First-principles data

We ran HSE06 with spin–orbit coupling on holes in Ca2N2F in C2/c and found that its Seebeck coefficient α for a doping density of 1e+18/cm³ at 300 K is 0 uV/K, its Seebeck coefficient α for a doping density of 1e+19/cm³ at 300 K is 0 uV/K, its Seebeck coefficient α for a doping density of 1e+20/cm³ at 300 K is 0 uV/K and its Seebeck coefficient α for a doping density of 1e+21/cm³ at 300 K is 0 uV/K.
We ran HSE06 with spin–orbit coupling on mobile electrons in TaBaF7 in P21/m (remark: The electrons are so heavy that they may hop rather than move in bands, which the calculation assumes) and found that its Seebeck coefficient α for a doping density of 1e+18/cm³ at 300 K is -770 uV/K, its Seebeck coefficient α for a doping density of 1e+19/cm³ at 300 K is -572 uV/K, its Seebeck coefficient α for a doping density of 1e+20/cm³ at 300 K is -373 uV/K and its Seebeck coefficient α for a doping density of 1e+21/cm³ at 300 K is -174 uV/K.